First-principles data

1. short-circuited metal-insulator-metal stack (metal: Al(111), insulator: wurtzite Al$_{0.67}$Sc$_{0.33}$N(0001)), sharp-interface monodomain model, 6 cation planes, ordered supercell with zigzag minority-cation chains, Al (fcc, Fm-3m) strained to the film's in-plane cell: PBEsol on r2SCAN+rVV10 geometries (remark: not checked against measurements; the film is so thin that its interfaces distort its middle; an electrode reconstructed) out-of-plane electric field E$_z$ inside the film (negative if antiparallel to P) 1.4 MV/cm
2. reactant complex (RC) of HfI$_4$(g) + Si(OH)(OSiH$_3$)$_3$(g) → Hf(OSi(OSiH$_3$)$_3$)I3(g) + HI(g), singlet; second reactant: a molecular model of a lone silanol; surface modeled: silica: r2SCAN-D4//ωB97X-D3(BJ) (remark: not checked against measurements) H(298 K) − ΣH(free reactants, 298 K) -60.9 kJ/mol
3. Fe on Ga's site with added H near the interface of amorphous Al2O3 on amorphous InGaZnO4, 2.3 Å into the amorphous InGaZnO4 from interface 1: HISS (remark: one site in one model; not checked against measurements) ΔE of the passivation reaction with H$_2$ molecules as reference, E$_F$ = midgap of a-InGaZnO$_4$ (ΔE < 0 exothermic) -2.60 eV
4. InGaZnO4 (R3m) with Ce on 11.1% of the Ga sites (1.4×10²¹ cm⁻³), crystal with Ga and Zn in separate layers, periodic array of neutral dopants, at the undoped r2SCAN lattice, no spin-orbit coupling: TASK on r2SCAN geometries (remark: not checked against measurements; dopant states pin the Fermi level, so the carrier count is an estimate) mean energy of the lowest majority-spin Ce f level in the conduction band (above the valence band edge) 3.19 eV, bottom of the lowest majority-spin Ce f level in the conduction band (above the valence band edge) 3.08 eV, top of the lowest majority-spin Ce f level in the conduction band (above the valence band edge) 3.24 eV, filling of the lowest majority-spin Ce f level in the conduction band 96 %, share on Ce of the lowest majority-spin Ce f level in the conduction band 85 %
5. NH$_3$ adsorbed on the clean Ag(111) surface, molecular adsorption, coverage 0.87 nm⁻²: r2SCAN+rVV10 deformation energy of the substrate 0.02 eV, adsorbate deformation energy 0.00 eV, interaction energy of the deformed adsorbate and surface -0.61 eV, adsorption energy contribution from nonlocal vdW correlation -0.16 eV, zero-point vibrational energy difference upon adsorption 0.07 eV, maximum adsorbate vibrational wavenumber (harmonic approximation) 3580 1/cm
6. Rh [Fm-3m], Rh divacancy: r²SCAN (remark: this method missed its lab check on diffusion in compounds, but not in pure metals) activation energy for migration 0.94 eV, E$_f$ + E$_m$ 4.51 eV, migration energy referenced to the lowest-energy metastable state on the migration path 0.82 eV
7. bare (010) surface of NiSi (space group Pnma, b < a and b < c), Cl atom (in CH3Cl2Si; bonded to Si, and to Ni of the surface) of reacted SiMeCl3 (split into CH3Cl2Si (on Ni and Si) and Cl (on Si)), 0.89 nm⁻² coverage: PBEsol ΔSCF on r2SCAN+rVV10 geometries (remark: its lab check passed, but had no case like this; the thin slab distorts; the surface is metastable, as it has a lower form; other products may be lower) Cl 2p3/2 core-level binding energy (CLBE, Fermi-level reference, aligned to one measured peak) 199.52 eV
8. amorphous In-Zn oxide (In:Zn = 1:5), O atom (neighbours Zn at 1.97 Å (which has 4 O), Zn at 1.98 Å (5 O), Zn at 2.07 Å (4 O), In at 2.16 Å (5 O); 2.86 Å from the defect) at an O vacancy (charge +2; the missing O was bonded to 2 In and 2 Zn; nearest metals In at 1.8 Å, Zn at 2.2 Å, Zn at 2.5 Å, In at 2.9 Å and Zn at 3.2 Å): r²SCAN (remark: such values missed their lab check; a learned potential made the glass) nuclear quadrupole coupling constant C_Q of ¹⁷O -3.49 MHz, η$_Q$ 0.33